Task: estimate the LDA result for CaBi (space group P63/mmc, No. 194).
Answer: density of states N(E) averaged over approximately EF ± 0.4 eV 0.329 states/eV per atom

Q: What does optPBE-vdW give for TiNb2Al9 (space group Fmmm, No. 69) (at 7.5 GPa)?
A: The density of states N(E) averaged over approximately EF ± 0.4 eV is 0.279 states/eV per atom.

Task: estimate the GGA-PBEsol result for TaGaCo2 (space group I4/mmm, No. 139).
Answer: density of states N(E) averaged over approximately EF ± 0.4 eV 0.542 states/eV per atom, spin polarisation near the Fermi level -6.53 %, highest phonon frequency at q = 0 for the cell used in the calculation 246.7 cm^-1 and largest local magnetic moment (spin contribution) 0.981 Bohr magnetons

Q: What does HSE give for FePtPdCu (space group F222)?
A: The density of states N(E) averaged over approximately EF ± 0.4 eV is 0.287 states/eV per atom, the spin polarisation near the Fermi level is -39.11 % and the largest local magnetic moment (spin contribution) is 3.760 Bohr magnetons.

Task: estimate the vdW-DF3-opt2 result for TiV2Mo9 (space group Immm, No. 71).
Answer: density of states N(E) averaged over approximately EF ± 0.4 eV 0.612 states/eV per atom

Task: estimate the GGA-PBEsol result for CoCN2 (space group P63/mmc, No. 194).
Answer: density of states N(E) averaged over approximately EF ± 0.4 eV 0.433 states/eV per atom and highest phonon frequency at q = 0 for the cell used in the calculation 1935 cm^-1

Task: estimate the GGA-PBEsol result for Sn2Ge9Pb (space group P3m1).
Answer: density of states N(E) averaged over approximately EF ± 0.4 eV 0.118 states/eV per atom

Task: estimate the optB88-vdW result for PdPtAg10 (space group C2/m, No. 12).
Answer: density of states N(E) averaged over approximately EF ± 0.4 eV 0.267 states/eV per atom